With optB88-vdW, we obtain for Ru<sub>4</sub>Pt [P6<sub>3</sub>/mmc, #194] an electronic density of states near the Fermi level (within about 0.4 eV) of 0.948 states/eV per atom.
Calculations on a (11-20) slab of Ga<sub>4</sub>AlP<sub>3</sub>As<sub>2</sub> [R3m, #160] (5.9 Å slab) with r2SCAN+SOC yield an EA of 4.9 eV.
Calculations on Cl<sub>S</sub> in KScS<sub>2</sub> [R-3m, #166] (sublattice concentration 1/14) with GAM yield an energy of substitution of -0.1 eV.
Calculations on neutral Mg<sub>Ni</sub> (16-fold site) in MgNi<sub>3</sub> [P-4m2, #115] (magnesium-rich, 24 atoms/cell) with MS-B86bl (remark: doubtful: it includes the strain energy of another functional's geometry) yield an E<sub>form</sub> of -1.3 eV.
With HSE06, we obtain for the (110) surface of Zr4ZnIn [C2/m] (10.9 Å film) an electronic density of states near the Fermi level (within about 0.2 eV) of 0.461 states/eV per atom.
With r2SCAN, we obtain for a (100) slab of ditantalum silicide (Ta<sub>2</sub>Si) [I4/mcm, #140] (6.1 Å slab) a mean NN distance of 2.575 angstrom, an extent of the slab's atomic coordinates along the surface normal of 4.533 angstrom and a shortest interatomic distance of 2.522 angstrom.
Calculations on Zn<sub>Co</sub> in LaCoNi [P-6m2, #187] (sublattice concentration 1/8) with PBEsol yield an energy of substitution of -0.4 eV.
With N12, we obtain for Zn<sub>Si</sub> in BC8 elemental silicon (sublattice concentration 1/64) (remark: doubtful: the cells may differ in a second way, such as a distortion that only some of them made, so their differences needn't come from the stated change) an energy of substitution of 0.3 eV.